DFT results

When low-temperature monoclinic barium bismuthate in P2$_1$/c, no. 14 (absolute temperature 300 K) is calculated with r2SCAN, the cutoff frequency for 50% of the phonon heat transport in 100 nm grains is 94 1/cm and the cutoff frequency for 90% of the phonon heat transport in 100 nm grains is 399 1/cm.